Computed values

Compound & System & Method & Remark & Result \\
\hline
oxygen vacancy in amorphous indium–gallium oxide (In:Ga atomic ratio 1:5) & 180-atom supercell, sample 1 & r²SCAN & a learned potential made the glass; not checked against measurements & long-range migration barrier from the deepest site (charge +2) 1.58 eV \\
an O vacancy in amorphous In-Ga-Zn oxide (In:Ga:Zn = 1:3:6) & 154-atom sample no. 2 & HISS & a learned potential made the glass; not checked against measurements; corrected for the glass's own relaxation & long-range migration barrier from the deepest site (charge +2) 2.28 eV \\
H interstitial in amorphous In-Ga-Zn-O (In:Ga:Zn = 2:1:3) & sample mean & HSE06 & a learned potential made the glass; the activation energy is too high, to judge by measurements & long-range migration barrier from the deepest site (charge +1) 1.37 eV \\
an O vacancy in amorphous In-Ga-Zn oxide (In:Ga:Zn = 1:3:2) & 168-atom sample no. 5 & HISS & a learned potential made the glass; not checked against measurements & long-range migration barrier from the deepest site (charge +2) 1.62 eV \\
an O vacancy in amorphous In-Ga-Zn oxide (In:Ga:Zn = 1:1:4) & 156-atom sample no. 2 & DD-PBE0 & a learned potential made the glass; not checked against measurements; corrected for the glass's own relaxation & long-range migration barrier from the deepest site (charge +2) 1.61 eV \\
missing oxygen atom in a low-density amorphous InGaZnO₄ network of 5.24 g/cm³ & 168-atom supercell, sample 1 & r²SCAN & a learned potential made the glass; not checked against measurements; corrected for the glass's own relaxation & long-range migration barrier from the deepest site (charge +2) 1.33 eV \\
an O vacancy in amorphous In-Zn oxide (In:Zn = 5:1) & 174-atom sample no. 1 & HSE06 (relaxed in HSE06) & a learned potential made the glass; not checked against measurements & long-range migration barrier from the deepest site (charge +2) 1.22 eV \\
interstitial hydrogen in amorphous indium gallium oxide (In:Ga = 1:1) & 180-atom supercell, sample 1 & HISS & a learned potential made the glass; the activation energy is too high, to judge by measurements; the highest saddle's energy is only estimated & long-range migration barrier from the deepest site (charge +1) 1.71 eV \\
interstitial hydrogen in amorphous indium zinc oxide (In:Zn = 2:1) & 168-atom supercell, sample 6 & HSE06 (relaxed in HSE06) & a learned potential made the glass; the activation energy is too high, to judge by measurements; the highest saddle's energy is only estimated & long-range migration barrier from the deepest site (charge +1) 1.11 eV \\
an O vacancy in amorphous In-Ga oxide (In:Ga = 3:1) & mean over samples & HSE06 (relaxed in HSE06) & a learned potential made the glass; not checked against measurements & long-range migration barrier from the deepest site (charge +2) 1.45 eV \\
O-vacancy defect in amorphous In₂O₃ & sample mean & r²SCAN & a learned potential made the glass; not checked against measurements & long-range migration barrier from the deepest site (charge +2) 1.10 eV \\
interstitial hydrogen in amorphous gallium zinc oxide (Ga:Zn = 1:2) & 156-atom supercell, sample 7 & HSE06 (relaxed in HSE06) & a learned potential made the glass; the activation energy is too high, to judge by measurements & long-range migration barrier from the deepest site (charge +1) 1.43 eV \\
H interstitial in amorphous In-Ga-Zn-O (In:Ga:Zn = 3:2:1) & 174-atom supercell, sample 2 & DD-PBE0 & a learned potential made the glass; the activation energy is too high, to judge by measurements & long-range migration barrier from the deepest site (charge +1) 1.08 eV \\
oxygen vacancy in amorphous gallium–zinc oxide (Ga:Zn atomic ratio 1:5) & sample mean & HSE06 & a learned potential made the glass; not checked against measurements & long-range migration barrier from the deepest site (charge +2) 1.51 eV \\
interstitial hydrogen in amorphous indium zinc oxide (In:Zn = 1:5) & 150-atom supercell, sample 3 & HISS & a learned potential made the glass; the activation energy is too high, to judge by measurements & long-range migration barrier from the deepest site (charge +1) 1.32 eV \\
oxygen vacancy in amorphous indium–zinc oxide (In:Zn atomic ratio 1:3) & 153-atom supercell, sample 5 & DD-PBE0 & a learned potential made the glass; not checked against measurements & long-range migration barrier from the deepest site (charge +2) 1.33 eV \\